DFT results

- (112) Ti₅N₂ surface [C2/c, monoclinic]: GGA-PBEsol surface formation energy 2.39 J m⁻²
- Co3Ga2Ge2 [Immm], (100) surface: r2SCAN+rVV10 surface formation energy 1.57 J m⁻²
- (21-1) Co₄Rh surface [P2₁/m, monoclinic]: r²SCAN surface formation energy 2.35 J m⁻²
- (01-1) In₈Tc(PF₆)₇F₆ surface [P1, triclinic]: r²SCAN surface formation energy 0.07 J m⁻²
- (21-34) Mn₃WO₆ surface [R-3, rhombohedral]: r2SCAN+U surface formation energy 0.97 J m⁻²
- (110) Cu₁₅Ge₄ surface [I-43d, cubic]: r²SCAN surface formation energy 1.36 J m⁻²
- (111) NaNdOsH₆ surface [F-43m, cubic]: r²SCAN surface formation energy 0.93 J m⁻²
- (-112) La₅Te₇ surface [P-1, triclinic]: r2SCAN+rVV10 surface formation energy 0.47 J m⁻²
- (20-1) Cd₃Ga₂Te₆ surface [C2, monoclinic]: r2SCAN+rVV10 surface formation energy 0.40 J m⁻²
- (110) Sc₃ZnO surface [Pm-3m, cubic]: r²SCAN surface formation energy 1.66 J m⁻²
- (10-1) Ni₂V₄O₉ surface [Cc, monoclinic]: r²SCAN surface formation energy 1.24 J m⁻²
- (101) Cu₂ZnSnTe₃Se surface [P1, triclinic]: r2SCAN+rVV10 surface formation energy 0.51 J m⁻²
- (0001) SrGaSn surface [P6₃/mmc, hexagonal]: r2SCAN+rVV10 surface formation energy 0.92 J m⁻²
- (121) Sr₂GaTaO₆ surface [I4/m, tetragonal]: r²SCAN (remark: may be polar) surface formation energy 1.89 J m⁻²
- (110) BeP₂ surface [I4₁/amd, tetragonal]: r²SCAN surface formation energy 1.07 J m⁻²
- (11-1) CuCd₂InSe₄ surface [Cm, monoclinic]: r2SCAN+rVV10 surface formation energy 0.44 J m⁻²